Compound  Space group  System  Functional  Remark  Surface energy [J/m2]
FeTi4  I4/m  (110) facet, 15.0 Å film  MS-PBEl  doubtful: it includes the strain energy of another functional's geometry  1.88
CuAlSe2  P42/m  (101) surface, 4.2 Å film  PBEsol  -  0.41
Pt7Ni4  P-1  (100) surface, 9.1 Å film  r2SCAN  doubtful  1.93
PdCo3Ti4  R-3m  (11-20) facet, 6.3 Å film  MACE-MPA-0 (machine-learned potential)  -  1.72
SnRhRuY  F-43m  (110) facet, 4.6 Å film  PET-MAD-S 1.6 (machine-learned potential)  -  1.32
CuRbFCl2  I4/mcm  (100) facet, 10.9 Å film  HSE06  doubtful: it includes the strain energy of another functional's geometry  0.16
AgCuIn2Se4  I-42m  (100) surface, 8.9 Å film  PET-OMAD-S (machine-learned potential)  -  0.78
SnIn  Pmmn  (001) facet, 13.4 Å film  SevenNet-0 (machine-learned potential)  -  0.24
Ni2CoMn  I4/mmm  (100) facet, 6.9 Å film  PET-OMat-S (machine-learned potential)  -  2.28
Sn2Mg2Sr  P4/nmm  (100) facet, 9.5 Å film  r2SCAN  -  0.63
Cs2HgF6  Fm-3m  (110) surface, 9.6 Å film  r²SCAN+SOC  doubtful: it includes the strain energy of another functional's geometry  0.14
Zn2CuBa  R3m  (11-20) facet, 6.5 Å film  PET-OMat-S (machine-learned potential)  -  0.59
Zn3Sr  Pmmn  (100) facet, 4.3 Å film  PBEsol  -  0.88
Ru2TaGe  I4/mmm  (100) facet, 8.3 Å film  r²SCAN+SOC  -  2.42
V2Y2O7  C2/m  (110) facet, 5.3 Å film  PBEsol+SOC  doubtful: it includes the strain energy of another functional's geometry  1.06
Co3Rh2  I4/mmm  (101) facet, 5.1 Å film  SevenNet-0 (machine-learned potential)  -  2.11